{"compound": "reaction CoCp2(g) + 2 SiH3N(CH3)2(g) → CoSi2(s) + 2 CH3NCH2(g) + 5 C2H2(g) + 4 H2(g)", "method": "ωB97M(2) with measured sublimation enthalpies and rev-vdW-DF2's formation energy of the solid", "remark": "the same calculation in ωB97M-V missed its lab check", "ΔHr at 298 K [eV]": 11.35}
{"compound": "titanium silicide TiSi", "space_group": "Pnma, #62", "system": "Br hopping between interstitial positions, at rest Br takes a site of Si and pushes that atom out, at the highest saddle for diffusion along [010], Br next to 2 Si and 4 Ti, host Ti displaced off the lattice sites", "method": "DFT (r2SCAN)", "Bader charge on Br [e]": -1.04, "volume of the Br atom's Bader basin [Å³]": 18.4}
{"compound": "niobium nitride Nb2N", "space_group": "P-31m, #162", "system": "Cr diffusion by exchange with a vacancy, on Nb's site, paired with a vacancy of Nb, rich limits set by the pure elements or spontaneous vacancies, ignoring other compounds", "method": "optB86b-vdW on r2SCAN geometries", "remark": "the same calculation in r2SCAN missed its lab check; diffusion in real samples may be far faster", "Ea for diffusion, equilibrium cv, Nb-rich [eV]": 5.76, "Ea for diffusion, equilibrium cv, N-rich [eV]": 4.19}
{"compound": "Al(C2H5)2Cp adsorbed on Al/Cu-terminated θ-CuAl2(101)", "method": "optB88-vdW//rev-vdW-DF2", "remark": "the same calculation in rev-vdW-DF2 missed its lab check on binding energies", "harmonic free energy of adsorption at 10 Pa and 200 °C [eV]": -0.08, "harmonic free energy of adsorption at 10 Pa and 300 °C [eV]": 0.20, "harmonic free energy of adsorption at 10 Pa and 400 °C [eV]": 0.48}
{"compound": "Al2O3 on cation-terminated In0.5Ga0.5As(001)", "system": "added F atom (bonded to 1 Ga at 1.87 Å and 1 Al at 2.10 Å with an angle of 120°; 0.5 Å into the amorphous Al2O3 from the interface) at a Ga dangling bond (backed by two As and one O) with added F (charge 0; at the interface) in a stack", "method": "PBEsol ΔSCF on HSE06 geometries", "remark": "atoms' shifts narrowly missed their lab check; one small model of the interface; the alloy is an ordered stand-in", "F 1s core-level energy below the In0.5Ga0.5As valence band maximum, with one-point calibration to experiment [eV]": 684.16}
{"compound": "bare (100)-oriented germanium surface with asymmetric dimers in a primitive (2×2) pattern", "system": "surface Ge atom (bonded to 3 Ge, and to Cl of the adsorbate; 0.5 Å below the adsorbate-free surface's top heavy atom) beside reacted PCl3 (split into Cl2P (on Ge) and Cl (on Ge)), coverage 0.78 per nm²", "method": "HSE06 ΔSCF on r2SCAN+rVV10 geometries", "remark": "its lab check passed, but had no case like this; a 3p hole stands in for the 3d one; other products may be lower", "EB(Ge 3d5/2) (adsorbate-free surface E_vac = 0, calibrated to one experimental line) [eV]": 34.33, "ΔEB(Ge 3d5/2) relative to the substrate line [eV]": 0.51}
{"compound": "amorphous In-Zn-O with In:Zn = 2:1", "system": "O atom (bonded to 3 In and 1 Zn; 2.89 Å from the defect) at an O vacancy holding one H (charge -1; as H on metal; the missing O was bonded to 3 In; nearest metals In at 1.7 Å, In at 2.3 Å, In at 2.5 Å, In at 3.0 Å and In at 3.0 Å)", "method": "DFT (r2SCAN)", "remark": "such values missed their lab check; a learned potential made the glass; the structure isn't a minimum in HSE06; it may ionize in a larger cell; metals trap two of the electrons, and in HSE06 such forms are almost never as stable as charge +1", "¹⁷O C_Q [MHz]": -3.16, "quadrupole asymmetry parameter η": 0.85}
{"compound": "substitutional Sb on the Ta site in amorphous Ta39Al14N47", "system": "mean over sites", "method": "DFT (r2SCAN)", "remark": "a learned potential made the glass", "Bader charge of Sb [e]": -0.18, "VB(Sb) [Å³]": 22.6, "magnetic moment on Sb [Bohr magnetons]": 0, "distance between Sb and the closest atom [Å]": 2.33}
{"compound": "α-quartz SiO2", "system": "pair made of an interstitial K atom and O-site C (K_{i}–C_{O}), in its lowest form at each charge", "method": "DD-r2SCAN", "remark": "not checked against measurements", "relaxation volume in charge state 0 [Å³]": 29.9}
{"compound": "amorphous Ga-Zn-O with Ga:Zn = 1:2", "system": "Zn atom (neighbours O at 1.88 and 1.98 Å; H at 1.53 Å; nearest metal Zn at 3.15 Å; 1.53 Å from the defect) at an O vacancy with one H 2.4 Å away (charge -1; as H on metal; the missing O was bonded to 1 Ga and 3 Zn; the metals nearest to the vacant site are Zn at 1.6 Å, Ga at 1.8 Å, Zn at 2.0 Å, Zn at 2.5 Å and Zn at 3.5 Å)", "method": "HSE06 ΔSCF on r2SCAN geometries", "remark": "not checked against measurements; a learned potential made the glass; metals trap two of the electrons, and in HSE06 such forms are almost never as stable as charge +1; without the cell's charged background, about 0.2 eV higher per unit of positive charge", "Zn 2p core-level binding energy shift relative to the Zn average in the defect-free film [eV]": 0.10}
{"compound": "binding equilibrium C6H6NO6³⁻ + [Cu(H2O)6]²⁺ ⇄ [Cu(C6H6NO6)(H2O)2]⁻ + 4 H2O (aqueous)", "system": "ligand, in any protonation state: nitrilotriacetate", "method": "LC-ωPBE-D3(BJ)/SMD//B3LYP-D4 with no outer waters", "remark": "the same calculation in ωB97M-V/SMD missed its lab check; the method's mean absolute error on like measurements is 10.4 log units", "log10 of the complex formation constant at 25 °C": 38.3}
{"compound": "amorphous In-Zn oxide (In:Zn = 1:1)", "system": "metal with a share of the trapped electrons at an O vacancy (charge 0)", "method": "HSE06 on r2SCAN geometries", "remark": "such values missed their lab check, which had only other elements; a learned potential made the glass; some sites may ionize in a larger cell; some sites aren't minima in HSE06; some sites include a lasting rearrangement of the glass", "unsigned ¹¹⁵In QCC (C_Q), avg. of the 6 sites with In–O CN of 5 [MHz]": 189}
{"compound": "a-Hf2Si2O5N2", "system": "reaction Hf-O + H2 → Hf-H + H-O of one molecule with one Hf-O bond, at one 2.11 Å bond picked for a low product, with the attacked Hf bonded to 4 O and 2 N, and the leaving O to 3 Hf at angles of 91° and 122° to the bond, in the product", "method": "r2SCAN+rVV10", "remark": "a learned potential made the glass; other bonds change too", "separation between the Hf under attack and the departing O [Å]": 3.94, "distance between the attacked Hf and the attacking H of the molecule [Å]": 1.96, "interatomic distance between the reacting molecule's attacking H and the migrating H [Å]": 3.09, "separation between the departing oxygen and the hydrogen being transferred [Å]": 1.00}
{"compound": "aqueous oxidation of the Si-H bond of Si-H on the dimer of a nine-atom cage cut from Si(100) and capped with H (a cluster model of silicon) by H2SO5", "system": "3 further explicit waters, etchant at 1 mol/L, its parts already together, one-step oxidation", "method": "ωB97M-V/SMD//B3LYP-D4", "remark": "this method missed its lab check; probably too high, as this functional overestimates saddles with a long O-O bond", "electronic energy of the transition state relative to the separated reactants (Si-O forms, H-O forms, Si-H breaks, O-O breaks and H transfer) [kJ/mol]": 97.6}
{"compound": "Hf0.5Zr0.5O2:Y (Pca2₁, 12.5% cation-site substitution, 3.12% of O sites vacant for charge balance)", "system": "clamped to the polar phase's (001) plane at 0% biaxial strain, in its own lowest orientation, one quasi-random Hf14Zr14Y4O62 cell", "method": "DFT (LDA)", "remark": "not checked against measurements", "pseudocubic lattice parameter, shortest axis [Å]": 5.036, "intermediate pseudo-cubic cell parameter [Å]": 5.078, "longest pseudocubic lattice parameter [Å]": 5.195}
{"compound": "HF-induced Si–O bond scission in Si(CH3)(OH)2–OSiH3 (low-k OSG cluster model) in water", "system": "4 further explicit waters, etchant at 1 mol/L, associative path", "method": "ωB97M-V/C-PCM//B3LYP-D4", "remark": "this method missed its lab check", "G_rel of the reactant complex (RC) at 25 °C, with the infinitely separated reactants set to zero [kJ/mol]": 21.2, "G_rel of the 1st TS (forming Si–F bond, 25 °C, zero at separated reactants) [kJ/mol]": 70.9, "ΔG for forming the first intermediate, an adduct, from the separate reactants at 25 °C [kJ/mol]": 65.7, "free energy of intermediate 2 (an adduct) with respect to the isolated reactants at 25 °C [kJ/mol]": 49.9, "ΔGPC relative to isolated reactants (T = 25 °C) [kJ/mol]": 13.8}
{"compound": "V_Si near the interface of SiO2 on the 4H polytype of SiC, (1-100) face", "system": "1.9 Å into the 4H-SiC from interface 1, at a site bonded to 4 C", "method": "TASK", "remark": "one site in one model; the defect moves or rebonds away from this site; a broken-symmetry spin state; the same calculation in HSE06 missed its lab check", "defect effective U parameter centered on charge state -1 [eV]": 0.49}
{"compound": "the gas-phase ligand exchange WF6 + GeH4 → WHF5 + GeH3F", "method": "PBE0-D3(BJ)//ωB97X-D3(BJ)", "remark": "not checked against measurements", "298 K reaction enthalpy [kJ/mol]": 119.8}
{"compound": "(0001)-oriented β-Si3N4 covered by NH2 and NH species at respective areal densities of 6.0 and 6.0 per nm²", "system": "etch step (*N)SiF3 + CHF3(g) → *N(CHF2) + SiF4(g) (CHF3 breaking the last Si-N back bond; once the site has reacted with 2 HF), 1.50 nm² cell", "method": "transition-state theory on HSE06-D3(BJ)//r2SCAN+rVV10", "remark": "r2SCAN+rVV10 missed its lab check on barriers", "log10 of the reaction rate per free site in s⁻¹ from the gas phase at 1 Torr and 25 °C": -55.9, "log10 of the reaction rate per free site in s⁻¹ from the gas phase at 1 Torr and 250 °C": -31.6, "log10 of the reaction rate per free site in s⁻¹ from the gas phase at 1 Torr and 600 °C": -18.5, "base-10 logarithm of the first-order rate constant in s⁻¹ for reaction of the adsorbed reactant at 25 °C": -50.2, "base-10 logarithm of the first-order rate constant in s⁻¹ for reaction of the adsorbed reactant at 250 °C": -24.0, "base-10 logarithm of the first-order rate constant in s⁻¹ for reaction of the adsorbed reactant at 600 °C": -10.0}
{"compound": "a shorted capacitor of wurtzite AlN (0001) between Ru(0001) electrodes", "system": "8 cation planes thick, hcp Ru strained to fit the film, abrupt single-domain model, with 1/3 H added for each outermost cation at its top interface, polarized away from the top interface, at the interface that the polarization points away from", "method": "r2SCAN+rVV10", "remark": "not checked against measurements", "density of atomic contacts across the interface between film-side Al and electrode-side Ru [per nm²]": 12.0, "d_min(Al_film–Ru_electrode) [Å]": 2.85, "mean contact distance d(Al_film–Ru_electrode) [Å]": 2.86}
{"compound": "Cu(111) (clean surface)", "system": "C atom (bonded to 3 H and C; one of 3 alike) of intact adsorbed AsH2(tBu), coverage 1.14 per nm²", "method": "r2SCAN ΔSCF on r2SCAN+rVV10 geometries", "remark": "not checked against measurements", "initial-state part of the C 1s shift (relative to C bonded to 3 H and C in gaseous AsH2(tBu), after adding the adsorbate-free surface's work function) [eV]": 1.19}
{"compound": "Zn_6 cluster on the clean GaN(10-10) surface", "system": "unreacted with the surface", "method": "rev-vdW-DF2", "remark": "the same calculation in r2SCAN+rVV10 missed its lab check; a larger cell may hold a lower, longer shape", "energy of the heaped or upright form relative to the flat-lying form [eV]": 0.32}
{"compound": "Al0.75Sc0.25N:Ca,Hf (8.33 and 8.33 cat%, respectively), layered hexagonal structure with the layers fixed flat", "system": "stress-free, one quasi-random Al28Sc12Hf4Ca4N48 cell", "method": "DFT (r2SCAN)", "remark": "the same calculation in HSE06 missed its lab check", "computed band gap (counting any defect levels) [eV]": 1.8}
{"compound": "clean GaSb(110)", "system": "etch step CH3Cl(g) → CH3 (on 1 Sb) + Cl (on 1 Ga) (CH3Cl breaking its C-Cl bond), 1.58 nm² cell", "method": "r2SCAN+rVV10", "remark": "not checked against measurements", "energy barrier from the adsorbed reactants to the transition state [eV]": 0.50, "transition-state energy minus the sum of the isolated reactant energies [eV]": 0.02, "ΔE‡_rev [eV]": 1.46, "overall barrier height (largest energy of any state relative to any preceding state) [eV]": 0.50}
{"compound": "Si2H6 adsorbed on Rh(211) precovered with 1.7 hfac per nm²", "system": "1.78 nm² cell, hfac: hexafluoroacetylacetonate", "method": "r2SCAN+rVV10//rev-vdW-DF2", "remark": "the same calculation in rev-vdW-DF2 missed its lab check on clean surfaces; an adsorbed state may be short-lived; only a state on top of the layer, and a chemisorbed one may have been missed; it may split as it lands; the layer has a lower arrangement that the search missed; the slab's lower magnetic state isn't used", "adsorption energy, with more negative values meaning stronger binding [eV]": -0.38}
{"compound": "rearranged form of bare C54-TiSi2(001), after adsorbing 3.8 F per nm²", "system": "reaction HF(g) → F(surface) + 1/2 H2(g), 1.57 nm² cell", "method": "r2SCAN+rVV10", "remark": "not checked against measurements; a rebuilt layer, which a real surface needn't reach", "integral reaction energy at this coverage, averaged from zero coverage [eV]": -1.79}
{"compound": "hafnium carbide HfC", "space_group": "Fm-3m, #225", "system": "Pd solute, rich limits set by the pure elements or spontaneous vacancies, ignoring other compounds", "method": "DFT (r2SCAN)", "remark": "this method missed its lab check", "equilibrium activation energy Q for diffusion via C vacancies in the Hf-rich limit, measured from its lowest-energy site [eV]": 3.59, "equilibrium activation energy Q for diffusion via C vacancies in the C-rich limit, measured from its lowest-energy site [eV]": 5.78}
{"compound": "HfZrO4", "space_group": "Pc", "system": "Mg on Hf's site next to W on Hf's site, polar orthorhombic phase, Hf and Zr in alternate (001) planes, charge -2, spin 1, about C1 symmetry, nucleus: Mg with 6 O at 2.07 to 2.30 Å, part of the defect, 3.57 Å from the atom with the most spin", "method": "hybrid DFT (HSE06)", "net spin within the atom's Voronoi cell [electrons]": 0.003, "spin-up minus spin-down s occupation in the atom's PAW sphere [electrons]": 0.001}
{"compound": "amorphous In-Ga-Zn oxide (In:Ga:Zn = 2:1:3)", "system": "Zn atom (bonded to 4 O at 1.90 to 2.08 Å), defect-free, quenched sample 3", "method": "r2SCAN with semicore states", "remark": "such values missed their lab check; a learned potential made the glass; the sign means little, as η is near 1", "⁶⁷Zn C_Q [MHz]": -17.8}
{"compound": "amorphous In-Zn-O with In:Zn = 5:1", "system": "O atom (bonded to 4 In at 2.15 to 2.23 Å), defect-free, quenched sample 3", "method": "LAK on r2SCAN geometries", "remark": "such values missed their lab check; a learned potential made the glass", "¹⁷O C_Q [MHz]": -2.60}
{"compound": "α-Al2O3", "space_group": "R-3c, #167", "system": "Al-site Cd (CdAl), charge +1, spin 1, about C3 symmetry, nucleus: Cd with 6 O at 2.04 to 2.15 Å, part of the defect, 2.15 Å from the atom with the most spin", "method": "hybrid DFT (HSE06)", "net spin within the atom's Voronoi cell [electrons]": 0.236, "spin-up minus spin-down s occupation in the atom's PAW sphere [electrons]": -0.038, "atomic p spin population ρp (PAW sphere) [electrons]": -0.042, "d-orbital spin population in the atom's PAW sphere [electrons]": 0.302, "f-projected spin magnetization within the atom's PAW sphere [electrons]": 0.002}
{"compound": "solid Pb(C12H28NP2Se2)2 (C12H28NP2Se2 has SMILES CC(C)P(=[Se])(N=P([Se-])(C(C)C)C(C)C)C(C)C)", "system": "molecular crystal, space group C2/c, 4 formula units per primitive cell", "method": "rev-vdW-DF2", "remark": "this method missed its lab check on differences between like compounds; this functional's sublimation energies depend on the pseudopotentials", "magnitude of the static lattice energy (vibrations neglected) [kJ/mol]": 227.6, "ΔH_sub(298 K) estimated as ΔE_static − 2RT [kJ/mol]": 222.6, "negative of the intermolecular contribution to the lattice energy (−U_inter) [kJ/mol]": 246.7, "single-molecule energy change on optimisation in vacuo from the solid-state geometry [kJ/mol]": -19.2}